First-principles data

compound; symmetry; system; functional; remark; result
Al2O3/4H-SiC(0001) interface with one nearby C atom replaced by Si; -; 1-O, 3-Si bonded site 0.5 Å into 4H-SiC from interface 2, C face (000-1) against Al2O3; DFT-HSE06; "one site in one model; involves a charge that breaks a bond of the interface's own; this method missed its lab check"; "transition level above valence band of 4H-SiC (0/-2) 1.58 eV; transition level below conduction band of 4H-SiC (0/-2) 1.55 eV; transition level above valence band of amorphous Al2O3 (0/-2) 4.04 eV; transition level below conduction band of amorphous Al2O3 (0/-2) 1.40 eV"
ditungsten carbide (W2C); P-31m, No. 162; bismuth-for-carbon substitution, lowest-energy inequivalent site, rich limits bounded by the elemental phases or spontaneous vacancy formation, competing compounds not considered; PBEsol on r²SCAN geometries; not checked against measurements; "solution energy (W-rich, Bi from bulk Bi) 9.06 eV; solution energy (C-rich, Bi from bulk Bi) 9.27 eV"
layered hexagonal (held flat) AlN with Zn on 16.7% of the cation sites and Si on 16.7% of the cation sites; -; clamped to the wurtzite phase's (0001) plane at -3% biaxial strain, one quasi-random Al32Zn8Si8N48 cell; r²SCAN+rVV10; -; "effective coordination number of Al 3.3; mean bond length of Al 1.786 Å; effective coordination number of Zn 3.2; mean bond length of Zn 1.885 Å; effective coordination number of Si 3.3; mean bond length of Si 1.676 Å"
additional H atom in a-W4N; -; lowest-energy site, averaged over cells; DFT-r2SCAN; a learned potential made the glass; "distance from H to the nearest host atom 1.88 Å; coordination number of H 3"
amorphous LaAlO3; -; reaction Al-O + CH3OH → Al-OCH3 + H-O of one molecule with one Al-O bond, at one 1.75 Å bond picked as typical, with the attacked Al bonded to 4 O, and the leaving O to 2 Al and 2 La at angles of 85°, 121° and 126° to the bond; transition-state theory on r²SCAN+rVV10; "not checked against measurements; a learned potential made the glass; other bonds change too; may be several orders of magnitude too high; the search is unsure in glasses with a metal; includes the molecule's move from another atom, where it may react more easily; the attacked bond doesn't fully break; a higher saddle may lie on the way; no tunnelling or back reaction"; log10 of the rate constant in s⁻¹ (once the molecule is beside the bond, 25 °C) 1.9
hafnium oxide (HfO2); Pca2_1, No. 29; complex formed by an yttrium-for-hafnium substitution and a silicon-for-hafnium substitution, charge -1, C1 symmetry, local vibrational mode: the 3rd highest of 3, mainly a stretch of O-Si; DFT-r2SCAN; may lie within the host's longitudinal optical band; "share of the mode's kinetic energy (on a nearby O, the higher in share of 2 such) 0.28; share of the mode's kinetic energy (on an O 1.68 Å from the defect's Si, the higher in share of 2 such) 0.23; share of the mode's kinetic energy (on the defect's Si) 0.12; share of the mode's kinetic energy (on a nearby O, the lower in share of 2 such) 0.08; share of the mode's kinetic energy (on an O 1.68 Å from the defect's Si, the lower in share of 2 such) 0.07; share of the mode's kinetic energy (on an O 1.71 Å from the defect's Si) 0.02"
α-germanium; -; complex formed by interstitial fluorine and substitutional antimony, at the measured lattice, charge 0, atom: Ge with 3 Ge at 2.43 to 2.46 Å, 1 Sb at 2.62 Å and 1 F at 2.92 Å, 2.6 Å from the defect; HSE06 ΔSCF on r²SCAN geometries; "such values missed their lab check; one k-point can split like atoms by about 0.3 eV"; core-level Ge 2p binding-energy shift (relative to the perfect crystal) 0.10 eV
SiO2(101) (α-cristobalite, 4.9 single silanols/nm²); -; "band of the skeletal bend at SiH bonded to two N and O (mixed with the skeletal bend at N bonded to two C, Hf and Si; one mode per cell) at the reacting site after the step Hf-O-H* + SiH(NMe2)3 → Hf-O-SiH(NMe2)2* + HNMe2 (earlier: HfCl4 binds at O-H and loses Cl as HCl, then H2O replaces the grafted group's Cl with OH, releasing HCl (three times)), simulation cell of 1.6 nm²"; DFT-PBEsol; "not checked against measurements; the product may have lower forms; rough, from few k-points"; infrared intensity (per cell, summed over both in-plane directions) 5.8 km/mol